Computed values

Task: estimate the rev-vdW-DF2 result for rhombohedral C2GeIn4 (R3m, rhombohedral) (at 8 gigapascals).
Answer: calculated energy band gap 0.00 eV

Task: estimate the SevenNet-l3i5 (machine-learned potential) result for orthorhombic HfN3TiZr (Imm2, orthorhombic) (remark: without LO-TO splitting).
Answer: ω_max(Γ) 515 cm-1